{"formula": "NH3 adsorbed on Ru(0001) precovered with 1.3 dmbd per nm²", "case": "1.59 nm² cell, dmbd: 2,3-dimethylbutadiene", "xc": "rev-vdW-DF2", "remark": "this method missed its lab check on clean surfaces; the clean surface's cell may differ in width", "weakening of adsorption relative to the clean surface (positive if weaker) [eV]": 0.19}
{"formula": "elemental silicon (Si)", "case": "Al_Si–Al_Si center, charge -1, spin 1/2, about D3d symmetry, nucleus: Si with 4 Si at 2.35 to 2.36 Å, 7.59 Å from the atom with the most spin, mean of 6 alike", "xc": "HSE06", "remark": "the isotropic part lacks core polarization", "smallest-magnitude principal value of the ²⁹Si hyperfine tensor [MHz]": -1.71, "middle principal silicon-29 HFC value by magnitude [MHz]": -1.78, "largest-magnitude principal component of A(²⁹Si) [MHz]": -4.16}
{"formula": "interstitial O in amorphous In-Zn oxide (In:Zn = 5:1)", "case": "at a site where it rests at charge 0 as a peroxide ion, with O bonded to In at 2.16 Å, In at 2.24 Å, and O bonded to In at 2.16 Å, In at 2.28 Å, Fermi level at the conduction band minimum, against ½O2", "xc": "HSE06", "remark": "a learned potential made the glass; not checked against measurements, and a related check on crystals missed; a single hole may be bound too weakly; one site in one model; includes a lasting rearrangement of the glass", "formation energy in charge state -1 [eV]": 0.72}
{"formula": "overall reaction W(C6H6)2(g) + (2/3) Si3H8(g) = WSi2(s) + 2 C6H6(g) + (8/3) H2(g)", "xc": "r²SCAN+rVV10//rev-vdW-DF2", "remark": "this method missed its lab check, putting depositions too far uphill", "reaction energy (electronic) [eV]": -4.08, "reaction free energy at 200 °C with each gas at 1 bar [eV]": -5.75, "reaction free energy at 300 °C with each gas at 1 bar [eV]": -6.08, "reaction free energy at 400 °C with each gas at 1 bar [eV]": -6.41}
{"formula": "amorphous SiO2 surface carrying 2.1 × 10¹⁴ OSi(CH3)3/cm² and 2.1 × 10¹⁴ OH/cm²", "case": "band of the antisymmetric deformation of CH3 bonded to Si (18 modes per cell), 1.5 nm² cell", "xc": "r²SCAN+rVV10", "remark": "not checked against measurements; one small patch, and a learned potential made the glass", "absolute IR intensity A per cell (E-field perpendicular to the surface) [km/mol]": 12}
{"formula": "bare W(110) slab", "case": "F atom (in F5W; bonded to W, and to W of the surface; one of 4 alike) of the adsorbed product of the step WF6 → WF5* + F*, coverage 0.88 per nm²", "xc": "PBEsol ΔSCF on r²SCAN+rVV10 geometries", "remark": "not checked against measurements; the product may have lower forms", "F 1s core-electron binding energy shift (ΔCEBE) relative to F bound to W in an isolated WF6 molecule once the adsorbate-free substrate's work function is added [eV]": -3.84}
{"formula": "cleavage of the Zr–O bond by aqueous F⁻ in the Zr(OH)2F-OZr(OH)3 cluster model of ZrO2", "case": "3 further explicit waters, etchant at 1 mol/L, a path on which the metal first binds the new group", "xc": "PBE0-D3(BJ)/SMD//B3LYP-D4", "remark": "this method missed its lab check; includes the metal's uptake of water; the metal may hold too few waters; forms with a further bridge, which can be much lower, were left out", "ΔGRC relative to isolated reactants (T = 25 °C) [kJ/mol]": -29.2, "relative Gibbs energy of TS1 (Zr-F bond forming and H transfer, 25 °C, separated reactants taken as zero) [kJ/mol]": -2.2, "ΔG(INT) relative to isolated reactants (bond unbroken, new metal-bound group other than H₂O, T = 25 °C) [kJ/mol]": -85.3, "Gibbs energy at 25 °C of the second transition state, where the zirconium–oxygen bond breaks, referenced to infinitely separated reactants [kJ/mol]": -34.5, "product-complex free energy at 25 °C, referenced to the free reactants [kJ/mol]": -47.0}
{"formula": "HfAl2O5 in non-crystalline form", "case": "one He atom", "xc": "rev-vdW-DF2 on r²SCAN+rVV10 geometries", "remark": "not checked against measurements; a learned potential made the glass", "median permeation barrier over 5 cells (highest point on the lowest-barrier path through the glass, relative to the free gas) [eV]": 1.69, "median diffusion barrier over 5 cells (highest point on the lowest-barrier path through the glass, relative to the lowest-energy site) [eV]": 1.35}
{"formula": "bond scission of adsorbed SiCl2SiCl3 that gives SiCl3* and SiCl2* on Si-terminated C54-type TiSi2(111)", "xc": "optB88-vdW//rev-vdW-DF2", "remark": "the same calculation in rev-vdW-DF2 missed its lab check", "intrinsic activation energy of the surface step, from the adsorbed reactant [eV]": 0.57}
{"formula": "non-crystalline In–Ga–Zn oxide with [In]:[Ga]:[Zn] = 4:2:3", "case": "In atom (bonded to 5 O at 2.04 to 2.26 Å), defect-free, quenched sample 1", "xc": "r²SCAN", "remark": "such values missed their lab check, which had only other elements; a learned potential made the glass", "C_Q (e²qQ/h) of ¹¹⁵In [MHz]": -317, "EFG asymmetry parameter η": 0.61}
{"formula": "amorphous Ga-Zn mixed oxide with a molar Ga-to-Zn ratio of 1:2", "case": "Ga atom (neighbours O at 1.81, 1.83, 1.86 and 1.87 Å; nearest metal Zn at 2.82 Å; 4.49 Å from the defect) at an O vacancy (charge +1; the missing O was bonded to 4 Zn; nearest metals Zn at 1.8 Å, Zn at 2.2 Å, Zn at 2.2 Å, Zn at 2.5 Å and Zn at 3.3 Å)", "xc": "r²SCAN", "remark": "a learned potential made the glass; it may ionize in a larger cell; this form is never the stable one in HSE06", "s contribution to the local spin moment in the PAW sphere [electrons]": 0.005, "p-projected spin density integrated over the atomic PAW sphere [electrons]": 0.003, "d-orbital spin population in the atom's PAW sphere [electrons]": 0.000}
{"formula": "bare RuAl (110) substrate", "case": "surface Ru atom (bonded to 6 Al and 4 Ru, and to N and Ta of the adsorbate; 0.3 Å above the adsorbate-free surface's top heavy atom; one of 2 alike) beside reacted Ta(NMe2)5 (split into C8H24N4Ta (on Al and Ru), C2H5N (on Al and Ru) and H (on Ru)), coverage 1.00 per nm²", "xc": "PBEsol ΔSCF on r²SCAN+rVV10 geometries", "remark": "its lab check passed, but had no case like this; other products may be lower", "Ru 3d5/2 binding energy shift relative to the substrate peak [eV]": 0.46}
{"formula": "one He atom on free-standing pristine monolayer 1H-WSe2", "case": "in its physisorption well", "xc": "HSE06-D3(BJ) on r²SCAN+rVV10 geometries", "theoretical zone-center energy gap in a periodic sheet of 81 atoms [eV]": 2.03}
{"formula": "pristine (-111) facet of m-ZrO2", "case": "C atom (in C4F4; bonded to 2 C, and to Zr of the surface) of reacted hexafluorobutadiene (split into C4F4 (on O and Zr) and 2 × F (on Zr)), coverage 0.75 per nm²", "xc": "r²SCAN on r²SCAN+rVV10 geometries", "remark": "other products may be lower", "ground-state Bader charge of C [e]": 0.08}
{"formula": "zinc(II) oxide (ZnO)", "case": "F_O–V_Zn center, charge 0, spin 1/2, about C1 symmetry, nucleus: Zn with 4 O at 1.94 to 2.00 Å, 2.0 Å from the atom with the most spin, the lower in isotropic coupling's size of 2 such", "xc": "DD-PBE0 on HSE06 geometries", "remark": "the isotropic part lacks core polarization", "a_iso(⁶⁷Zn) [MHz]": -18.1, "⁶⁷Zn anisotropic hyperfine constant b (A∥ = a + 2b) [MHz]": -1.75}
{"formula": "m-hafnium dioxide", "case": "Ta_Hf defect, charge 0, spin 1/2, about C1 symmetry, nucleus: O with 1 Ta at 2.14 Å and 3 Hf at 2.17 to 2.27 Å, 2.14 Å from the atom with the most spin", "xc": "PBEsol on HSE06 geometries", "isotropic hyperfine parameter a for ¹⁷O [MHz]": 2.02, "A_dip(¹⁷O) (A∥ = A_iso + 2A_dip) [MHz]": -3.55, "¹⁷O quadrupole coupling constant [MHz]": -1.09, "Voronoi spin population of the atom [electrons]": 0.039}
{"formula": "reactant complex of the gas-phase abstraction Ir(MeCp)(chd) + OH → Ir(cyclo[C(CH2)CHCHCHCH])(chd) + H2O", "case": "doublet; chd: 1,3-cyclohexadiene", "xc": "ωB97X-D3(BJ)", "entropy relative to the separated reactants at 298 K and 1 bar [J/(mol K)]": -135.5, "length of the additional Ir-O bond between the two reactants [Å]": 2.06, "Mayer bond order of the extra iridium–oxygen bond connecting the two reactant fragments": 0.76, "Hirshfeld group charge Q of the atoms originating from the first reactant [e]": 0.27, "net unpaired spin population on the atoms from the first reactant": 0.90}
{"formula": "heavily tin-doped GaN (P63mc, 6.25% of the gallium replaced, 2.7×10²¹ dopant atoms/cm³)", "case": "periodic array of neutral dopants, at the undoped r2SCAN lattice, no spin-orbit coupling", "xc": "LAK on r²SCAN geometries", "remark": "the same calculation in HSE06 missed its lab check; the Fermi level is uncertain", "EF relative to the VB edge [eV]": 4.130, "absorption-edge blueshift [eV]": 1.747}
{"formula": "single gold adatom on suspended monolayer GaSe without defects", "xc": "rev-vdW-DF2 on r²SCAN+rVV10 geometries", "remark": "not checked against measurements; may not be converged", "trans-sheet penetration energy barrier measured from the deepest adsorption or binding site [eV]": 1.49}
{"formula": "4H-SiC", "sg": "P63mc", "case": "Fe on Si's site, 4H polytype, charge +1, spin 3/2, on the hexagonal site of Si, about C3v symmetry, nucleus: C with 4 Si at 1.88 to 1.90 Å, 4.77 Å from the atom with the most spin, mean of 3 alike", "xc": "HSE06", "remark": "the ground state is unsure", "smallest-magnitude principal value of the ¹³C hyperfine tensor [MHz]": 1.35, "principal ¹³C hyperfine coupling constant of intermediate magnitude [MHz]": 1.82, "principal ¹³C hyperfine coupling constant of largest magnitude [MHz]": 2.12, "core spin-polarisation contribution to the ¹³C Fermi contact term [MHz]": 0.31}
{"formula": "β-Si3N4(0001) passivated by 6.0 NH2 and 6.0 NH per nm²", "case": "etch step (*N)2(*NH)Si(NH2) + H2O(g) → (*N)2(*NH)Si(OH) + NH3(g) (H2O replacing NH2), 1.50 nm² cell", "xc": "transition-state theory on RPBE//r²SCAN+rVV10", "remark": "r2SCAN+rVV10 missed its lab check on barriers", "log10 of the reaction rate per free site (s⁻¹) from the gas at 1 Torr and 25 °C": -27.2, "log10 of the reaction rate per free site (s⁻¹) from the gas at 1 Torr and 250 °C": -14.8, "log10 of the reaction rate per free site (s⁻¹) from the gas at 1 Torr and 600 °C": -8.2}
{"formula": "interstitial H in amorphous In-Ga oxide (In:Ga = 2:1)", "xc": "HSE06", "remark": "a learned potential made the glass; not checked against measurements; the RPA puts such levels lower in energy; some of its traps are shallow in r2SCAN, and may ionise in a larger cell", "standard deviation of the (+1/-1) charge transition level over sites [eV]": 0.24, "spread (1σ) of the +1/-1 defect transition level over sites, once any downhill hop has occurred in each charge state [eV]": 0.23}
{"formula": "amorphous InGaZnO4 with a low mass density of 5.53 g cm⁻³", "case": "Zn atom (bonded to 3 O; 3.79 Å from the defect) at interstitial H (charge -1; as H on metal; nearest metals Ga at 1.6 Å, Zn at 1.7 Å, Ga at 3.1 Å, Ga at 3.1 Å and Ga at 3.1 Å)", "xc": "r²SCAN", "remark": "not checked against measurements; a learned potential made the glass; usually not the lowest form at this charge; without the cell's charged background, about 0.2 eV higher per unit of positive charge; with the core hole its sign may differ", "initial-state Zn 1s binding energy relative to the average for zinc in the defect-free film [eV]": 0.91, "initial-state Zn 1s core-level binding energy shift relative to the same atom in the defect-free structure [eV]": -0.20}
{"formula": "wurtzite AlN alloyed with In at 25% of cation sites, with In filling contiguous (0001) planes in turn", "case": "stress-free, Al36In12N48 cell, single domain", "xc": "r²SCAN+rVV10", "remark": "this method missed its lab check", "d33 [pm/V]": 4.3, "d31 [pm/V]": -2.1, "d15 [pm/V]": -5.2, "piezoelectric strain coefficient d33,f of a laterally clamped film, along c [pm/V]": 3.12}